Calculations on Sc4GeAsTe2 (No. 10) with WC yield a density of states within about 0.4 eV of the Fermi energy of 0.362 states/eV per atom.
With r²SCAN, we obtain for AlGa3P2Sb2 (No. 156) a density of states within about 0.4 eV of the Fermi energy of 0.043 states/eV per atom.
Calculations on a neutral Bi vacancy defect in BiNb3 (No. 223) (32 atoms per supercell) with GGA-PBEsol yield a density of states within about 0.4 eV of the Fermi energy of 0.969 states/eV per atom.
Calculations on a substitutional Sb impurity at the Bi site (8-fold site) in Bi3Hf2Cu (No. 115) (substitution level 1/12) with r²SCAN yield a density of states within about 0.4 eV of the Fermi energy of 0.530 states/eV per atom.
Calculations on a neutral Pd vacancy defect in PdIrMg4Ge2 (No. 187) (32 atoms per supercell) with HSE yield a density of states within about 0.4 eV of the Fermi energy of 0.189 states/eV per atom.
With DFT-LDA, we obtain for NiPdK2H6 (No. 164) a density of states within about 0.4 eV of the Fermi energy of 0.104 states/eV per atom.
Calculations on RhCa2N2 (No. 139) with r²SCAN+SOC yield a density of states within about 0.4 eV of the Fermi energy of 0.650 states/eV per atom.
Calculations on a neutral Zn vacancy defect (8-fold site) in Zn5AgCa2 (No. 11) (32 atoms per supercell) with HSE yield a density of states within about 0.4 eV of the Fermi energy of 0.396 states/eV per atom.